First-principles data

At the optB86b-vdW level, CoFe [Pm-3m] (remark: doubtful) shows a N(E) within ~0.2 eV of EF of 3.340 states/eV per atom and a mean magnitude of the group velocity on the Fermi surface of 1.632 10⁵ m/s. According to DFT (PBE), cubic niobium(III) nitride has a N(E) within ~0.2 eV of EF of 0.497 states/eV per atom and a mean magnitude of the group velocity on the Fermi surface of 8.302 10⁵ m/s. According to DFT (PBE), vanadium(III) nitride (VN) [Fm-3m] (using the NbN cell parameters) has a N(E) within ~0.2 eV of EF of 1.289 states/eV per atom, a spin polarization near EF of 57.60 % and a highest spin magnetic moment among all atomic sites of 1.106 Bohr magnetons. At the r2SCAN+rVV10 level, SrCaRu2O6 [I-42m] shows a N(E) within ~0.2 eV of EF of 0.284 states/eV per atom, a spin polarization near EF of -96.24 % and a highest spin magnetic moment among all atomic sites of 1.136 Bohr magnetons.